Computed values

- diamond cubic Si [Fd-3m], Ge on Si's site next to interstitial Na: hybrid DFT (HSE06) (remark: shallow levels aren't counted) only stable charge state 1 e